Within WC, Co1 Ni1 Sc10 (P-1, No. 2) (remark: doubtful: it includes the strain energy of another functional's geometry) is found to have a formation energy referenced to the C2/m phases of Sc5Co and Sc5Ni of -1.014 meV atom⁻¹.